C1 Cl1 Na3 O3 (R-3c, no. 167) was studied in r2SCAN meta-GGA, where its computed minimum direct band gap equals 4.95 eV. Ca1 K2 P2 Yb1 (P-4m2, no. 115) was studied in r2SCAN+rVV10, where its computed minimum direct band gap equals 0.34 eV and its computed band gap including spin-orbit coupling equals 0.06 eV.